Computed values

CoIn6O12 (R-3) / r2SCAN / density: 6.94 g/cm³ / energy above competing phases: 137 meV/atom / cohesive energy: 4.30 eV/atom
ScMg2Zn (F-43m, No. 216) / r2SCAN / density: 3.37 g/cm³ / energy above competing phases: 61 meV/atom / cohesive energy: 2.37 eV/atom / states at Fermi level: 0.42 per eV per atom
K2SnTe5 (I4/mcm, No. 140) / r2SCAN+rVV10 / density: 5.03 g/cm³ / energy above competing phases: -20 meV/atom / cohesive energy: 2.88 eV/atom [experimental value: density 5.02 g/cm³ (tetragonal, X-ray density)]
SrZnV(PO4)2 (P-1, No. 2) / r2SCAN+U / density: 4.16 g/cm³ / energy above competing phases: 26 meV/atom
Pt2S3 (R-3m, No. 166) / optB86b-vdW / density: 9.02 g/cm³ / energy above competing phases: 48 meV/atom / states at Fermi level: 0.23 per eV per atom
BaCu2GeSe4 (P3121, No. 152) / r2SCAN+rVV10 / density: 5.51 g/cm³ / energy above competing phases: 10 meV/atom / cohesive energy: 4.01 eV/atom [experimental value: BaCu2GeSe4 (trigonal, P31): density 5.462 g/cm³ (single crystal, from X-ray cell)]
Au2ZnAl (P4mm) / r2SCAN / density: 12.31 g/cm³ / energy above competing phases: 11 meV/atom / cohesive energy: 3.29 eV/atom / states at Fermi level: 0.24 per eV per atom
ScAl2Ge2 (P-3m1) / r2SCAN / density: 4.23 g/cm³ / energy above competing phases: 13 meV/atom / cohesive energy: 4.17 eV/atom / states at Fermi level: 0.36 per eV per atom
BaCaZnP2 (Cmc21) / r2SCAN+rVV10 / density: 4.13 g/cm³ / energy above competing phases: -32 meV/atom / cohesive energy: 3.82 eV/atom
monoclinic Cr3Te4 / r2SCAN / density: 6.31 g/cm³ / energy above competing phases: -14 meV/atom / cohesive energy: 3.25 eV/atom / states at Fermi level: 0.32 per eV per atom
chalcopyrite LiGaTe2 / r2SCAN+rVV10 / density: 4.67 g/cm³ / energy above competing phases: -20 meV/atom / cohesive energy: 3.13 eV/atom
BaYAgSe3 (Cmcm, No. 63) / r2SCAN+rVV10 / density: 5.92 g/cm³ / energy above competing phases: -22 meV/atom / cohesive energy: 4.79 eV/atom
Zr3SiO8 (I-42m) / r2SCAN / density: 5.53 g/cm³ / energy above competing phases: 47 meV/atom / cohesive energy: 7.24 eV/atom
chalcopyrite AgGaSe2 / r2SCAN+rVV10 / density: 5.69 g/cm³ / energy above competing phases: -28 meV/atom / cohesive energy: 3.42 eV/atom [experimental value: density 5.84 g/cm³ (chalcopyrite, X-ray), cohesive energy 3.651 eV per atom (mass spectrometry)]
CoGeS (Pbca, No. 61) / r2SCAN / density: 6.38 g/cm³ / energy above competing phases: 71 meV/atom / cohesive energy: 4.16 eV/atom
Na2BaSiS4 (I-42m, No. 121) / r2SCAN / density: 2.86 g/cm³ / energy above competing phases: 13 meV/atom / cohesive energy: 4.12 eV/atom
Sc2OsPb (Fm-3m, No. 225) / r2SCAN / density: 10.36 g/cm³ / energy above competing phases: 235 meV/atom / cohesive energy: 5.04 eV/atom / states at Fermi level: 0.50 per eV per atom
Sr2BiScO6 (P21/c, No. 14) / r2SCAN+rVV10 / density: 6.37 g/cm³ / energy above competing phases: -62 meV/atom / cohesive energy: 5.52 eV/atom
Nb3B4 (Immm, No. 71) / r2SCAN / density: 7.30 g/cm³ / energy above competing phases: -6 meV/atom / cohesive energy: 7.11 eV/atom / states at Fermi level: 0.28 per eV per atom [experimental value: density 7.333 g/cm³ (D7b, orthorhombic, calculated from the unit cell)]
Cu2CdSnTe3Se (Cm, No. 8) / r2SCAN+rVV10 / density: 6.02 g/cm³ / energy above competing phases: 25 meV/atom / cohesive energy: 3.19 eV/atom
Ti3GeO8 (Cmmm, No. 65) / r2SCAN / density: 4.69 g/cm³ / energy above competing phases: 32 meV/atom / cohesive energy: 6.29 eV/atom
Mn3Si (Fm-3m) / r2SCAN / density: 7.12 g/cm³ / energy above competing phases: 80 meV/atom / cohesive energy: 3.79 eV/atom / states at Fermi level: 0.52 per eV per atom [experimental value: density 6.71 g/cm³ (low temperature form, pycnometry)]
LiErCl4 (P2/c, No. 13) / r2SCAN+rVV10 / density: 3.73 g/cm³ / energy above competing phases: 8 meV/atom
Y3RuO6 (R-3, No. 148) / r2SCAN / density: 5.92 g/cm³ / cohesive energy: 6.71 eV/atom